DFT results

compound, symmetry, system, functional, remark, result
"slab model of the orthorhombic Pca21 HfO2 (011) surface (free-standing, 6 cation layers)", -, "c-axis polarization, per 37 Å² cell: 1 extra F⁻ on the positive side, 1 F in place of O on the negative side", r2SCAN+rVV10, not checked against measurements; the k-mesh can miss a band edge, "EA (bulk band edge, positive polar face) 3.68 eV; electron affinity E_vac − EC (bulk EC, surface with negative bound polarization charge) 1.72 eV"
HfZrO4, Pc, "Ti on Hf's site, polar orthorhombic phase, Hf and Zr in alternate (001) planes, charge +1, spin 1/2, about C1 symmetry, nucleus: Ti with 7 O at 1.89 to 2.30 Å, part of the defect, 2.14 Å from the atom with the most spin", PBEsol on HSE06 geometries, "a lower, rearranged state exists", net spin within the atom's Voronoi cell -0.023 electrons
amorphous InGaZnO4 with a low mass density of 4.75 g cm⁻³, -, "O atom (bonded to 2 In and 1 Zn; 4.00 Å from the defect) at interstitial H (charge -1; as a hydroxyl; nearest metals Zn at 2.5 Å, In at 2.7 Å, In at 2.7 Å, Ga at 2.9 Å and Ga at 3.6 Å)", r²SCAN, "not checked against measurements; a learned potential made the glass; it may ionize in a larger cell; metals trap two of the electrons, and in HSE06 such forms are almost never as stable as charge +1; without the cell's charged background, about 0.2 eV higher per unit of positive charge; with the core hole its sign may differ", initial-state O 1s core-level binding energy shift relative to the O average in the defect-free film -0.48 eV; initial-state ΔBE(O 1s) vs. the same atom without the defect -0.02 eV
reaction IrH(PF3)4(g) + 2 SiH2I2(g) → IrSi(s) + SiI4(g) + 4 PF3(g) + 5/2 H2(g), -, -, optB88-vdW//rev-vdW-DF2, "this method missed its lab check, putting depositions too far uphill", "reaction energy without zero-point or thermal corrections 0.58 eV; free energy of reaction, ΔGr, at 200 °C and a partial pressure of 1 bar for each gas -2.68 eV; free energy of reaction, ΔGr, at 300 °C and a partial pressure of 1 bar for each gas -3.28 eV; free energy of reaction, ΔGr, at 400 °C and a partial pressure of 1 bar for each gas -3.88 eV"
aqueous cleavage of the Si-O bond of SiF2-O in the ring SiF2O(SiH2O)4 (a cluster model of SiO2) by HF2⁻, -, "3 added explicit waters, c(etchant) = 1 mol/L, along the associative path", r2SCAN-D4/SMD//B3LYP-D4, this method missed its lab check, "G(reactant complex) − G(separated reactants) at 25 °C 16.7 kJ mol⁻¹; ΔG of TS1 for Si-F bond formation at 25 °C with respect to the separate reactants 23.3 kJ mol⁻¹; Gibbs free energy of the first intermediate (adduct) relative to the separated reactants at 25 °C -6.5 kJ mol⁻¹; ΔG(TS2, Si–F formation + H transfer) vs. separated reactants at 25 °C 13.6 kJ mol⁻¹; free energy of intermediate 2 (an adduct) with respect to the isolated reactants at 25 °C -14.9 kJ mol⁻¹; Int3 adduct free energy vs. free reactants (25 °C) -19.6 kJ mol⁻¹"
hexafluoroacetylacetone (enol) adsorbed on bare α-Al2O3(0001), -, "molecular adsorption, coverage 0.73 nm⁻²", ωB97M-V//r2SCAN+rVV10, "not checked against measurements; at best metastable, as a reacted form is lower in r2SCAN+rVV10; a bond of the surface opens", Ead (negative values indicate attraction to the surface) -1.81 eV
decomposition of surface-bound CH3CH(CH3)OH to surface-bound CH3CH(CH3)O and hydrogen adatom on Ru(0001), -, -, RPBE//rev-vdW-DF2, -, forward activation barrier from the adsorbed reactant 0.87 eV; transition-state energy relative to the gas-phase reactant 0.84 eV
"tetragonal P42/nmc phase of Hf0.5Zr0.5O2 with Gd (6.25% of cation sites) and Sc (6.25% of cation sites), charge-balanced by vacancies on 3.12% of the O sublattice", -, "unstressed, disorder represented by a single Hf14Zr14Gd2Sc2O62 quasirandom cell", LDA, the same calculation in r2SCAN+rVV10 missed its lab check, "orientationally averaged static dielectric constant, clamped cell 32.9; lowest eigenvalue of the clamped static dielectric tensor 22.7; intermediate principal value of the clamped static dielectric tensor 36.7; largest eigenvalue of the static dielectric tensor at fixed strain 39.3"
a-SiO2 slab with 4.1 surface OH per nm², -, "reaction [CH3O3S]* + MoCl5 → Cl* + [CH3O3S]MoCl4 at a full inhibitor layer of methanesulfonic acid (bound by MeSO3H + OH* → CH3SO3* + H2O; 3.4 per nm²), less one molecule per cell,, 1.45 nm² of surface per supercell", r2SCAN+rVV10, not checked against measurements; one patch of a glass that a learned potential made; the slab has a lower form, "E(adsorbed products) − E(separated reactants) -0.27 eV; reaction energy to the fully separated products, referenced to the separated reactants 0.31 eV"
aqueous-phase OH⁻ attack cleaving the Si–O linkage of a SiF3-OAs(OH)2 cluster representing arsenic-doped oxide, -, "3 added explicit waters, c(etchant) = 1 mol/L, along the associative path", LC-ωPBE-D3(BJ)/SMD//B3LYP-D4, "this method missed its lab check; in ωB97M-V/SMD it lies below a neighboring minimum, so is no barrier from that side", "relative Gibbs energy of TS4 (hydrogen transfer, 25 °C, separated reactants taken as zero) -18.0 kJ mol⁻¹; Gibbs energy of the fifth transition state relative to the separated reactants (Si-O breaks and H transfer, 25 °C) -22.4 kJ/mol"
Cu, Fm-3m, O migration by the interstitial mechanism, r2SCAN+rVV10 + harmonic transition-state theory on rescaled r2SCAN geometries and vibrations, the same calculation in r2SCAN missed its lab check on diffusivities, "log₁₀[D(100 °C)/(m² s⁻¹)] -14.9; log₁₀[D(400 °C)/(m² s⁻¹)] -11.1; log₁₀[D(800 °C)/(m² s⁻¹)] -9.3; diffusion Ea (local Arrhenius slope, 400 °C) 0.63 eV; log10 of the diffusion pre-exponential factor D0 (m²/s) at 400 °C -6.3"
reaction [Au(H2O)4]³⁺ + C2O4²⁻ ⇌ [Au(C2O4)(H2O)2]⁺ + 2 H2O in aqueous solution, -, "ligand, in any protonation state: oxalate", r2SCAN-D4/SMD//B3LYP-D4 with 12 explicit outer waters, the same calculation in ωB97M-V/SMD missed its lab check; the method's mean absolute error on like measurements is 1.9 log units, log10 K_assoc at T = 25 °C 13.6
pristine W(110), -, "surface W atom (bonded to 10 W, and to Cl and B of the adsorbate; 0.1 Å above the adsorbate-free surface's top heavy atom; one of 3 alike) beside intact adsorbed BCl3, surface coverage 0.88 nm⁻²", r2SCAN on r2SCAN+rVV10 geometries, "at best metastable, as a reacted form is lower", "Bader effective charge of tungsten in the ground state 0.22 e; final-state partial charge on W from Bader analysis, including the charge of the core hole -0.36 e; peak-to-peak variation of the initial-state tungsten 4f7/2 shift among like atoms 0.15 eV"
"initially bare Al(111), after adsorbing 10.9 I per nm²", -, "removal of one surface atom as AlI2(g), 0.83 nm² cell", RPBE//r2SCAN+rVV10, "not checked against measurements; a rebuilt layer, which a real surface needn't reach; an upper bound", "E_removal (easiest site found, any ligands from the surface) 0.94 eV"
orthorhombic Ni2Si (dinickel silicide), Pnma, "self-supporting film (orientation (001), thickness 0.35 nm), atomic layers: 6, termination: Ni on Si (both faces), unrelaxed first interlayer spacing: 0.64 Å, temperature: 300 K, current direction: [010]", PBEsol on rescaled r2SCAN geometries, not checked against measurements, width-normalized ballistic conductance at ΔEF = -0.2 eV 4.24 G₀/nm; width-normalized ballistic conductance at ΔEF = -0.1 eV 5.48 G₀/nm; width-normalized ballistic conductance at ΔEF = +0.1 eV 5.39 G₀/nm; width-normalized ballistic conductance at ΔEF = +0.2 eV 5.37 G₀/nm
the gas-phase ligand exchange RhCl(PF3)2 + SiH3N(CH3)2 → Rh(N(CH3)2)(PF3)2 + SiH3Cl, -, -, ωB97X-D3(BJ), -, "distance between the newly bonded Rh and N atoms in the first product 1.91 Å; BO_Mayer(Rh–N) of the new bond in product 1 0.93; first product's Hirshfeld charge on rhodium 0.11 e; length of the newly formed Si–Cl bond in the second product 2.05 Å; Si-Cl Mayer BO (bond formed, product 2) 1.13; Si Hirshfeld charge (product 2) 0.34 e"
"near-interfacial V_O in an amorphous ZrO2/Al2O3 bilayer, both layers amorphous", -, "interface 2, depth 5.6 Å into a-ZrO2, 3 zirconium neighbors", TASK, one site in one model; shallow levels aren't counted; a nearby site is lower; a lower state of another sort isn't counted; the defect moves or rebonds away from this site; includes a wider rearrangement of the stack; a lower structure may be missing, "lowest-formation-energy charge state with the Fermi level at the valence band edge of amorphous ZrO2 2 e; equilibrium defect charge in the n-type limit, EF = EC of amorphous ZrO2 0.00 e"
an isolated pair of neutral Na and Ga atoms, -, "lowest electronic state found, head-on collision, by centre-of-mass energy", scalar-relativistic LDA, not checked against measurements, distance of closest approach r0 at E = 1 eV 1.988 Å; distance of closest approach r0 at E = 3 eV 1.754 Å; distance of closest approach r0 at E = 10 eV 1.408 Å; distance of closest approach r0 at E = 30 eV 1.127 Å; distance of closest approach r0 at E = 100 eV 0.872 Å; distance of closest approach r0 at E = 300 eV 0.654 Å
In-doped zinc-blende Al0.67Sc0.33N (2.08% of cations replaced), -, "unstressed, disorder represented by a single Al31Sc16InN48 quasirandom cell", r2SCAN+rVV10, -, effective coordination number of aluminum 4.0; average length of bonds to Al 1.912 Å; effective coordination number of scandium 4.0; average length of bonds to Sc 2.073 Å; effective coordination number of indium 4.0; average length of bonds to In 2.128 Å
N on O's site with added H near the interface of amorphous SiO2 on amorphous InGaZnO4 (model 2), -, 1.5 Å into the amorphous InGaZnO4 from interface 1, HISS, one site in one model; not checked against measurements, "energy required to remove the H atom to a free neutral atom at fixed defect charge 0 4.66 eV; binding energy Eb referenced to an isolated H atom, positive for a bound state, for the Fermi level at the conduction band minimum of amorphous InGaZnO4 4.66 eV"
gaseous GaMe2(NSi2H6), -, name: (disilylamido)dimethylgallium, ωB97M-V//ωB97X-D3(BJ), -, N 2p character of the orbital vacated on vertical ionization 67 %; H 1s character of the orbital vacated on vertical ionization 26 %; RMS radius of the orbital vacated by vertical ionization 1.8 Å
TiSi2, Fddd, Ta on Ti's site, RPBE on r2SCAN geometries, not checked against measurements, heat of solution of tantalum (references: bulk Ta and bulk Ti) 0.12 eV
"polar orthorhombic (Pca21) ZrO2 with Gd on 6.25% of the cation sites, Ti on 3.12% of the cation sites and compensating vacancies on 1.56% of the O sites", -, "stress-free, one quasi-random Zr29Gd2TiO63 cell, uniform polarization reversal through the tetragonal structure", GGA-PBEsol, not checked against measurements, activation barrier for ferroelectric switching 19.6 meV per formula unit; energy difference between the reversed and initial states at fixed dopant positions 0.5 meV per formula unit; spontaneous polarization Ps (half the switched charge along c) 48.1 μC/cm²
a free-standing (-111) film of 5 cation layers cut from monoclinic (P21/c) ZrO2, -, with 3 H2O taken up on each face per 44 Å² cell, r2SCAN+rVV10, not checked against measurements, average metal–OH bond length of surface μ_2-OH 2.21 Å; average Bader charge on surface OH groups coordinated to 2 metal atoms -0.71 e; average bond length d_avg between surface H2O and its 1 coordinating cation 2.32 Å; average Bader charge per surface H2O with 1 cation neighbor 0.00 e
amorphous Si3N4 with 4.3 NH2 and 4.3 NH per nm², -, "Cl atom (bonded to B; one of 3 alike) of intact adsorbed BCl3, coverage 0.86 per nm²", r2SCAN ΔSCF on r2SCAN+rVV10 geometries, "its lab check passed, but had no case like this; one small patch, and a learned potential made the glass; the surface is metastable, as it has a lower form", chlorine 2p3/2 ionisation energy referred to the adsorbate-free surface's vacuum level after calibration against a single measured line 202.86 eV
CsCl-type IrAl, -, -, PBEsol + Boltzmann transport, the same calculation in r2SCAN missed its lab check, "electron mean free path at 295 K, ρλ/ρph 70.7 nm; electronic mean free path at 295 K, weighted by contribution to the current 117 nm"
hexagonal GaN (gallium nitride), P63mc, "substitutional Be on the Ga site at the (10-10) IDB*, charge state -1", r²SCAN, not checked against measurements, "ΔE_seg (site adjacent to the fault plane, nearest position, negative = segregation favored) -0.148 eV"
the gas-phase silylation In(CH3)3 + SiH4 → In(SiH3)(CH3)2 + CH4, -, -, transition-state theory with Eckart tunneling on PBE0-D3(BJ)//ωB97X-D3(BJ), not checked against measurements, log₁₀[k∞(100 °C)/(cm³ molec⁻¹ s⁻¹)] -30.5; log₁₀[k∞(200 °C)/(cm³ molec⁻¹ s⁻¹)] -27.0; log₁₀[k∞(300 °C)/(cm³ molec⁻¹ s⁻¹)] -24.6; log₁₀[k∞(400 °C)/(cm³ molec⁻¹ s⁻¹)] -22.8
amorphous In-Ga-Zn-O (In:Ga:Zn = 1:2:1), -, "O atom (bonded to 3 Ga; 3.71 Å from the defect) at interstitial H (charge -1; as a hydroxyl; nearest metals Ga at 2.4 Å, Zn at 2.5 Å, Zn at 2.5 Å, In at 2.6 Å and Ga at 2.8 Å)", r²SCAN, "not checked against measurements; a learned potential made the glass; metals trap two of the electrons, and in HSE06 such forms are almost never as stable as charge +1; without the cell's charged background, about 0.2 eV higher per unit of positive charge; with the core hole its sign may differ", initial-state O 1s core-level binding energy shift relative to the O average in the defect-free film 0.18 eV; initial-state ΔBE(O 1s) vs. the same atom without the defect 0.06 eV
the gas-phase ion-pair formation e⁻ + SnCl(OH)3 → Sn(OH)3⁺ + Cl⁻ + e⁻, -, -, PBE0-D3(BJ)//ωB97X-D3(BJ), not checked against measurements, reaction threshold energy from thermochemistry at 0 K 8.22 eV
"polar orthorhombic (Pca21) ZrO2 with Al on 3.12% of the cation sites, Gd on 3.12% of the cation sites and compensating vacancies on 1.56% of the O sites", -, "stress-free, one quasi-random Zr30AlGdO63 cell", r²SCAN, not checked against measurements, a lattice parameter 5.296 Å; cell parameter b 5.083 Å; unit-cell dimension along the c axis 5.117 Å
V_O centre in the near-interface region of the Al2O3/4H-SiC(0001) system, -, "1.8 Å into the amorphous Al2O3 from interface 2, the C face, (000-1), of 4H-SiC against Al2O3, at a site bonded to 3 Al, Fermi level at the VBM of 4H-SiC, against O2 molecules", HISS, one site in one model; not checked against measurements, defect formation energy in charge state +1 4.92 eV; defect formation energy in charge state 0 6.61 eV; defect formation energy in charge state -1 9.35 eV